Simulation summary

ZrSiO4 (space group Pmc21) by PBE0 => calculated band gap 6.88 eV [experiment: ZrSiO4 (body-centred tetragonal, I41/amd): band gap 6.5 eV (approximate)]
Mn<sub>2</sub>P<sub>2</sub>S<sub>3</sub>Se<sub>3</sub> (space group Cm), -1.5% biaxial strain in the (001) plane by PBE0 (remark: doubtful: the step to a band edge, which was taken from another method's bands, may not hold here) => calculated band gap 2.99 eV
D022 VNi<sub>3</sub>, at 6 GPa by DFT (PBEsol) => calculated band gap 0.00 eV
Bi<sub>3</sub>SbTe<sub>6</sub>, 2D slab, -1.5% biaxial strain in its plane by DFT (r2SCAN) => calculated band gap 1.28 eV